Calculated properties

Compound, Space group, Case, Functional, Remark, Result
ordered Hf0.5Ti0.5O, "P-6, no. 174", -, SevenNet-l3i5 (machine-learned potential), -, lowest optical phonon at the zone centre (negative if imaginary) 91.91 cm⁻¹
Ti3CN2, "Immm, no. 71", -, PBEsol, -, density of states within about 0.2 eV of the Fermi level 0.364 states/eV per atom
KNaFeF4, "I4mm, no. 107", at 6 GPa, PBE0, -, largest spin moment on one atom 3.381 μB
Ga3AlP2Sb2, "Pmm2, no. 25", -, HSE06@PBE, "doubtful: the step to a band edge, which was taken from another method's bands, may not hold here", computed band gap 0.85 eV